## CuCoRhIr(112̄0) surface (space group No. 156), 6.6 Å slab
optB88-vdW results
total magnetic moment per atom: 0.68 μB per atom

## Zr₃MoO₈ (space group No. 21)
DFT (LDA) results
total magnetic moment per atom: 0.16 μB per atom

## FePt3Ga (space group C2/c), (001) surface, 8.7 Å film
DFT (r2SCAN) results
total magnetic moment per atom: 0.77 μB per atom

## half-Heusler SnAuTm
hybrid DFT (HSE06) results
total magnetic moment per atom: 0.61 μB per atom

## Ca2ScOsO6 (space group P21/c)
HISS results
remark: not the ground state
total magnetic moment per atom: 0.30 μB per atom

## ZrCoPt2 (space group I4/mmm), (100) surface, 5.8 Å film
r2SCAN+rVV10 results
total magnetic moment per atom: 0.38 μB per atom

## MnNaKH₆ (space group No. 216)
DFT (r2SCAN) results
total magnetic moment per atom: 0.33 μB per atom

## VTe₃ (space group No. 11), ultrathin sheet, number of layers: 1
rev-vdW-DF2 results
total magnetic moment per atom: 0.15 μB per atom

## Al₂Ir₃Mn(101̄0) surface (space group No. 164), 11.0 Å slab
hybrid DFT (HSE06) results
total magnetic moment per atom: 0.73 μB per atom

## Fe₂Ge(110) surface (space group No. 139), 10.8 Å slab
r2SCAN+rVV10 results
total magnetic moment per atom: 1.74 μB per atom

## NiCu3 (space group P-6m2), (11-20) surface, 3.7 Å film
DFT (PBEsol) results
total magnetic moment per atom: 0.14 μB per atom

## VTmO₄(110) surface (space group No. 141), 5.0 Å slab
hybrid DFT (HSE06) results
total magnetic moment per atom: 0.33 μB per atom

## Sc2IrCo (space group Fm-3m), (110) surface, 6.7 Å film
hybrid DFT (HSE06) results
remark: doubtful
total magnetic moment per atom: 0.21 μB per atom

## Ni₂Pt₄Fe₃(100) surface (space group No. 12), 7.8 Å slab
HSE12s results
total magnetic moment per atom: 1.52 μB per atom

## Pt₂Co₅(001) surface (space group No. 12), 17.1 Å slab
N12 results
total magnetic moment per atom: 1.31 μB per atom

## TlTbSe₂(112̄0) surface (space group No. 166), 6.2 Å slab
hybrid DFT (HSE06) results
total magnetic moment per atom: 1.50 μB per atom

## Ni₃Fe₂Mn₅(110) surface (space group No. 65), 4.6 Å slab
DFT (PBEsol) results
remark: doubtful
total magnetic moment per atom: 1.70 μB per atom

## CuV2F12 (space group P-1), sheet, 2 layers
r2SCAN+D3(BJ)-ATM results
total magnetic moment per atom: 0.07 μB per atom

## NiPd₂Co(112̄0) surface (space group No. 160), 6.6 Å slab
DFT (r2SCAN) results
total magnetic moment per atom: 0.90 μB per atom

## Sn₄CuCo(101) surface (space group No. 123), 3.6 Å slab
DFT (r2SCAN) results
total magnetic moment per atom: 0.36 μB per atom

## CrAs₂(010) surface (space group No. 36), 5.7 Å slab
DFT (r2SCAN) results
total magnetic moment per atom: 1.00 μB per atom

## Ni₄Rh(110) surface (space group No. 87), 4.0 Å slab
PBEsol+SOC results
total magnetic moment per atom: 0.75 μB per atom

## LiUO3 (space group R3c), (11-20) surface, 10.8 Å film
hybrid DFT (HSE06) results
total magnetic moment per atom: 0.20 μB per atom

## Hf4VS8Se2 (space group Cm)
rVV10 results
total magnetic moment per atom: 0.07 μB per atom